r2SCAN predicts that hexagonal molybdenum digermanide (#180) has an intensity reflection coefficient at 450 nm of 53 %, an intensity reflection coefficient at 550 nm of 57 %, an intensity reflection coefficient at 633 nm of 54 % and an intensity reflection coefficient at 650 nm of 54 %.
r2SCAN gives monoclinic Sc4CTe2Se (#10) an intensity reflection coefficient at 450 nm of 32 %, an intensity reflection coefficient at 550 nm of 31 %, an intensity reflection coefficient at 633 nm of 29 % and an intensity reflection coefficient at 650 nm of 29 %.
r2SCAN predicts that hexagonal Er2RhSi3 (#194) has an intensity reflection coefficient at 450 nm of 46 %, an intensity reflection coefficient at 550 nm of 50 %, an intensity reflection coefficient at 633 nm of 52 % and an intensity reflection coefficient at 650 nm of 52 %.
r2SCAN predicts that CoAlSi (P21/m) has an intensity reflection coefficient at 450 nm of 39 %, an intensity reflection coefficient at 550 nm of 41 %, an intensity reflection coefficient at 633 nm of 42 % and an intensity reflection coefficient at 650 nm of 42 %.
r2SCAN predicts that orthorhombic Pt2HfSi (#63) has an intensity reflection coefficient at 450 nm of 51 %, an intensity reflection coefficient at 550 nm of 51 %, an intensity reflection coefficient at 633 nm of 47 % and an intensity reflection coefficient at 650 nm of 47 %.
r2SCAN predicts that orthorhombic BaCu2Zn (#59) has an intensity reflection coefficient at 450 nm of 55 %, an intensity reflection coefficient at 550 nm of 66 %, an intensity reflection coefficient at 633 nm of 67 % and an intensity reflection coefficient at 650 nm of 68 %.
r2SCAN predicts that Li8Hg3 (R-3m) has an intensity reflection coefficient at 450 nm of 88 %, an intensity reflection coefficient at 550 nm of 90 %, an intensity reflection coefficient at 633 nm of 90 % and an intensity reflection coefficient at 650 nm of 90 %.
r2SCAN predicts that Sr2Ag (I4/mcm) has an intensity reflection coefficient at 450 nm of 62 %, an intensity reflection coefficient at 550 nm of 58 %, an intensity reflection coefficient at 633 nm of 68 % and an intensity reflection coefficient at 650 nm of 69 %.
r2SCAN gives Pu3Pb (Pm-3m) an intensity reflection coefficient at 450 nm of 51 %, an intensity reflection coefficient at 550 nm of 59 %, an intensity reflection coefficient at 633 nm of 56 % and an intensity reflection coefficient at 650 nm of 56 %.
r2SCAN gives ScCuZn4 (Pmma) an intensity reflection coefficient at 450 nm of 57 %, an intensity reflection coefficient at 550 nm of 58 %, an intensity reflection coefficient at 633 nm of 59 % and an intensity reflection coefficient at 650 nm of 59 %.
r2SCAN predicts that triclinic Zn2In3Ga4 (#2) has an intensity reflection coefficient at 450 nm of 83 %, an intensity reflection coefficient at 550 nm of 81 %, an intensity reflection coefficient at 633 nm of 78 % and an intensity reflection coefficient at 650 nm of 78 %.
r2SCAN gives rhombohedral Ca2Ni6BP (#166) an intensity reflection coefficient at 450 nm of 48 %, an intensity reflection coefficient at 550 nm of 54 %, an intensity reflection coefficient at 633 nm of 56 % and an intensity reflection coefficient at 650 nm of 57 %.
r2SCAN predicts that tetragonal CaRh4B4 (#86) has an intensity reflection coefficient at 450 nm of 49 %, an intensity reflection coefficient at 550 nm of 49 %, an intensity reflection coefficient at 633 nm of 49 % and an intensity reflection coefficient at 650 nm of 49 %.
r2SCAN gives orthorhombic Mg5Au6Sn (#65) an intensity reflection coefficient at 450 nm of 81 %, an intensity reflection coefficient at 550 nm of 81 %, an intensity reflection coefficient at 633 nm of 82 % and an intensity reflection coefficient at 650 nm of 82 %.
r2SCAN gives tetragonal Ag2Au4In (#139) an intensity reflection coefficient at 450 nm of 61 %, an intensity reflection coefficient at 550 nm of 82 %, an intensity reflection coefficient at 633 nm of 85 % and an intensity reflection coefficient at 650 nm of 85 %.
r2SCAN predicts that hexagonal KNi2In9 (#191) has an intensity reflection coefficient at 450 nm of 68 %, an intensity reflection coefficient at 550 nm of 66 %, an intensity reflection coefficient at 633 nm of 69 % and an intensity reflection coefficient at 650 nm of 69 %.